Computed values

formula & symmetry & case & theory & remark & result & expt. \\
\hline
zinc-blende beryllium selenide & - & - & PBEsol & - & calculated band gap 2.47 eV & band gap 4.2 eV \\
PbCdSn2Se4 & P2/m & - & HISS & - & calculated band gap 0.00 eV & - \\
CdIn2SnO6 & R-3 & - & HSE06 & - & calculated smallest direct gap 2.491 eV & - \\
NaCl₂F & P4/mmm, #123 & - & r2SCAN & without LO-TO splitting & highest zone-center phonon frequency 484 cm⁻¹ & - \\
MgCd₂Se₂Te & Cmc2₁, #36 & - & r2SCAN & - & calculated smallest direct gap 1.161 eV & - \\
Cu₂HgSiS₄ & Pc, #7 & [001]–[010] shear strain: +4.5% & r2SCAN & - & lowest optical phonon at the zone centre (negative if imaginary) 38.34 cm⁻¹ & - \\
CaAuSb & P63mc & - & PBEsol & - & lowest optical phonon at the zone centre (negative if imaginary) 51.62 cm⁻¹ & - \\
TlNO3 & R3m & - & PBEsol & doubtful & lattice constant c 9.648 Å & - \\